[transition-state theory on r²SCAN+rVV10] one B atom on a free-standing trigonal-prismatic (1H) WSe₂ monolayer with one missing Se in each face at the closest possible spacing (remark: not checked against measurements; bonds of the sheet break open; only between two bound sites, not for getting free; leaving the opening costs more; rough, by a factor of ten or more; no tunnelling): log₁₀(k/s⁻¹) for through-sheet barrier crossing from the landing site at 25 °C = 5.3, log10 A in s⁻¹, penetration from the landing site, 25 °C = 12.9, log₁₀(k/s⁻¹) for through-sheet barrier crossing from the landing site at 400 °C = 9.6, log10 A in s⁻¹, penetration from the landing site, 400 °C = 12.9
[RPBE on r²SCAN geometries] K on Ta's site in amorphous Ta75Si25, mean over sites (remark: not checked against measurements; a learned potential made the glass): ΔE_sub, reference: bulk K, bulk Ta = 6.13 eV
[binary-encounter-Bethe (BEB) theory on G0W0 levels//ωB97X-D3(BJ)] gaseous GaMe2(OtBu), name: (tert-butoxo)dimethylgallium (remark: not checked against measurements): rate coefficient for ionization by electron impact (Maxwell–Boltzmann distribution, k_BT_e = 2 eV) = 4.5e-16 m³/s, rate coefficient for ionization by electron impact (Maxwell–Boltzmann distribution, k_BT_e = 3 eV) = 4e-15 m³/s, rate coefficient for ionization by electron impact (Maxwell–Boltzmann distribution, k_BT_e = 5 eV) = 2.8e-14 m³/s, rate coefficient for ionization by electron impact (Maxwell–Boltzmann distribution, k_BT_e = 10 eV) = 1.5e-13 m³/s
[PBEsol on HSE06 geometries] α-quartz SiO₂, Hf–Zr defect pair (Hf_{Si}–Zr_{Si}), charge +1, spin 1/2, about C1 symmetry, nucleus: Zr with 6 O at 1.90 to 2.82 Å, part of the defect, 2.19 Å from the atom with the most spin (remark: the isotropic part is numerically unsure by about 3 MHz; the isotropic part lacks core polarization): a_iso(⁹¹Zr) = 18.6 MHz